Calculated properties

compound	space group	method	remark	ΔE<sub>f</sub> [eV/atom]
orthorhombic Au<sub>4</sub>SnGeSb<sub>2</sub>	Imma	LDA	doubtful: it includes the strain energy of another functional's geometry	-0.04
rhombohedral Zn<sub>2</sub>AlGa<sub>3</sub>Se<sub>8</sub>	R-3m	HSE06	-	-0.71
tetragonal Mg<sub>3</sub>AgIn<sub>12</sub>	P4/mmm	PET-MAD-S 1.6 (machine-learned potential)	-	-0.05
tetragonal CaY<sub>2</sub>Pd	P4/mmm	r2SCAN	-	-0.39
cubic ScZrRuCo	F-43m	r2SCAN	-	-0.49
FeRhPdZn	F-43m	LDA	doubtful: it includes the strain energy of another functional's geometry	-0.17
ZrV2B2	I4/mmm	LDA	doubtful: it includes the strain energy of another functional's geometry	-0.66
tetragonal Mg<sub>2</sub>Rh<sub>3</sub>In	P4/mmm	rev-vdW-DF2	doubtful: it includes the strain energy of another functional's geometry	-0.43
orthorhombic Ti<sub>3</sub>Zn<sub>2</sub>Ga	Cmmm	vdW-DF2	doubtful: it includes the strain energy of another functional's geometry	-0.17
tetragonal MgCdSSe	P4/mmm	vdW-DF3-opt1	doubtful: it includes the strain energy of another functional's geometry	-0.97
AgSn5	Cmmm	PBEsol	doubtful: it relaxed to a cell whose proportions differ from the given one's by over 8%	0.03
B4As3P	P-43m	LAK	-	-0.18